[optB88-vdW//r2SCAN+rVV10] bare (0001) face of ruthenium, reaction NiCp2 → C10H9Ni* + H* (by C-H scission; NiCp2 = bis(cyclopentadienyl)nickel) at a full inhibitor layer of (dimethylamino)trimethylsilane (bound by SiMe3(NMe2) → SiC5H14N* + ½ H2; 1.9 per nm²), less one molecule per cell,, 1.57 nm² supercell (remark: not checked against measurements; a higher saddle may lie on the way): ΔE‡ relative to the separated reactants = -2.18 eV, activation barrier from the adsorbed state = 1.09 eV, shift of the transition-state energy by the inhibitor, inhibited less uninhibited surface, each at its best site = 1.05 eV
[transition-state theory on ωB97M-V//r2SCAN+rVV10] amorphous SiO2 with 4.1 OH per nm², reaction Ru(PhEt)(Et-chd) → Ru(PhEt)* + Et-chd (Ru(PhEt)(Et-chd) = (1-ethyl-1,4-cyclohexadiene)(ethylbenzene)ruthenium) at a full inhibitor layer of (dimethylamino)trimethylsilane (bound by SiMe3(NMe2) + H* → SiC3H9* + C2H7N; 2.8 per nm²), less one molecule per cell,, 1.45 nm² cell, gas at 10 Pa (remark: not checked against measurements; from a constrained structure, not a true saddle; one patch of a glass that a learned potential made; the constraint may raise the top; the slab has a lower form; the true top may be higher; with estimated vibrations): log k (base 10, k in s⁻¹) for the surface reaction from the adsorbed state at 250 °C = -11.8
[r2SCAN+rVV10] amorphous HfO2 with 6.7 OH per nm², tris(methylcyclopentadienyl)yttrium adsorbed on a full inhibitor layer of (dimethylamino)trimethylsilane (bound by SiMe3(NMe2) + H* → SiC3H9* + C2H7N; 2.5 per nm²), less one molecule per cell,, 1.19 nm² cell (remark: one patch of a glass that a learned potential made): shortest Y–H distance between the molecule and an inhibitor (Y in the molecule, H in the inhibitor) = 3.00 Å, precursor Y height relative to the top of the undisturbed layer (highest heavy atom) = -0.8 Å, net Bader charge of the adsorbed molecule = 0.02 e
[transition-state theory on optB88-vdW//r2SCAN+rVV10] bare (110) face of tungsten, reaction MoOF4 → MoF4* + O* at a full inhibitor layer of butanethiol (bound by BuSH → C4H9S* + ½ H2; 6.1 per nm²), supercell area 1.48 nm², p_gas = 10 Pa (remark: not checked against measurements; from a constrained structure, not a true saddle; the adsorbed precursor is ionized, so this holds only at about one per cell; the inhibitors move aside, over an unknown barrier; the top may be a constrained point on the way into the layer; with estimated vibrations): log k (base 10, k in s⁻¹) for the surface reaction from the adsorbed state at 400 °C = -2.6
[transition-state theory on optB88-vdW//r2SCAN+rVV10] bare TiN(100), tricarbonyl(1,3-cyclohexadiene)ruthenium adsorbed on a full inhibitor layer of aniline (bound by aniline → C6H6N* + ½ H2; 4.5 per nm²), 1.78 nm² cell, gas at 10 Pa (remark: not checked against measurements; with estimated vibrations): log10 θ_mol,eq (fractional, non-reactive) at 250 °C = -9.0
[r2SCAN+rVV10] bare (100) face of copper, full inhibitor layer of butanethiol (bound by BuSH → C4H9S* + ½ H2), 1.01 nm² periodic slab, molecular surface concentration 5.9 nm⁻²: mean d_S-Cu at the adsorbate-surface interface = 2.34 Å, mean charge of a molecule's largest adsorbed fragment from Bader analysis = -0.44 e, supercell dipole moment change from the uninhibited surface, positive when the positive end points to the vacuum = 1.08 e Å